Computed values

Janus SnSSe | PBE+D3(BJ) | formation enthalpy -0.45 eV/atom
MoSSe, sheet, two layers, turned 180°, S over Se | vdW-DF-C09 (remark: doubtful) | VBM depth below vacuum 4.81 eV
Bi$_2$Se$_2$Te, 2D sheet, bilayer, parallel stacking, Se over Te | PBE+rVV10L | CBM depth below vacuum 4.83 eV
GaS, sheet, two layers, turned 180°, S over a hollow | HSE06@PBE | calculated VBM–CBM gap 2.82 eV
LiSbS$_2$ [P4/mmm] | r2SCAN meta-GGA | formation enthalpy -0.72 eV/atom
In$_2$TeSe, 2D sheet, parallel-stacked bilayer with Se in the hollow position | HSE06 hybrid DFT | calculated minimum vertical band gap 1.539 eV
MoS$_2$ (molybdenum(IV) sulfide), 2D sheet, parallel-stacked bilayer with S in the hollow position | DFT (PBE) (remark: doubtful) | VBM depth below vacuum 5.34 eV
Nb$_2$AsP [Pmn2$_1$], superlattice with 2/2 periodicity | DFT (PBEsol) | formation enthalpy -0.93 eV/atom
ZrTiSiGe [Pm] | r2SCAN+rVV10 | calculated VBM–CBM gap 0.00 eV
BaSrAl8 [P4/mmm], 1 + 1 superlattice | DFT (PBEsol) | crystal density 3.267 g/cm3 | mean nearest-neighbour (NN) spacing 2.811 Å | length of lattice vector a 4.466 Å | cell length c 11.23 Å | average distance from Ba to its 16 nearest neighbors 3.518 Å | average distance from Sr to its 16 nearest neighbors 3.492 Å
SrCaN [P2/m], 1 + 1 superlattice | r2SCAN+D3(BJ) (remark: doubtful: it includes the strain energy of another functional's geometry) | formation enthalpy -0.84 eV/atom
Pd2SiGe [Pmc21], 1 + 1 superlattice | DFT (PBEsol) | average distance from Si to its 8 nearest neighbors 2.612 Å
Pb$_4$C$_2$SiGe [Pm], superlattice with 1/1 periodicity | DFT (PBEsol) | crystal density 8.180 g/cm3 | mean nearest-neighbour (NN) spacing 2.400 Å | length of lattice vector a 6.996 Å | b 4.030 Å | cell length c 7.252 Å | conventional unit cell angle β 108.8 deg
MoNiCuIr [Pmmm] | PET-OMat-S (machine-learned potential) | bulk modulus 240 GPa
NbTiZrN$_3$ [P3m1] | DFT (PBE) | density of electronic states g(E) within roughly 0.4 eV on either side of the Fermi level 0.397 states/eV per atom
NbSe$_2$ (niobium(IV) selenide), 2D sheet, two monolayers stacked with a 180° twist, selenium over hollow sites | PBE+D3(BJ) | length of lattice vector a 3.421 Å | mean nearest-neighbour (NN) spacing 2.592 Å | height difference Δz between the highest and lowest atoms 9.505 Å | spacing d between monolayer centers in the bilayer 6.129 Å
2H-aluminum monophosphide | DFT-LDA | calculated VBM–CBM gap 1.80 eV; vs expt.: AlP (phase not stated): band gap 2.45 eV (approximate)
In$_2$AgNaSe$_4$ [I-4], superlattice with 1/1 periodicity | r2SCAN meta-GGA | crystal density 4.798 g/cm3 | mean nearest-neighbour (NN) spacing 2.637 Å | length of lattice vector a 6.359 Å | cell length c 11.58 Å | average distance from Ag to its 4 nearest neighbors 2.689 Å | average distance from Na to its 4 nearest neighbors 2.810 Å
NiPtSe$_2$, 2D sheet, bilayer, parallel stacking, Se over Ni | PBE+D3(BJ) (remark: doubtful) | vacuum work function 5.02 eV
NiCoGe$_4$ [P4/mmm] | rSCAN | density of electronic states g(E) within roughly 0.4 eV on either side of the Fermi level 0.299 states/eV per atom
Li$_2$NaKCl$_2$I$_2$ [R3m], superlattice with 1/1 periodicity | PBE+D3 | mean atomic volume 27.1 A^3/atom
Ni$_6$MoCr [P2$_1$/m], superlattice with 2/2 periodicity | AM05 (remark: not the ground state) | density of electronic states g(E) within roughly 0.4 eV on either side of the Fermi level 1.011 states/eV per atom | largest atomic spin magnetic moment 0.003 μB
BiSbSTe$_2$, 2D sheet, bilayer, parallel stacking, Te over Te | optB88-vdW (remark: doubtful) | CBM depth below vacuum 4.43 eV
Sb2SSeTe, 2D form | PBEsol+D3(BJ) | calculated VBM–CBM gap 0.97 eV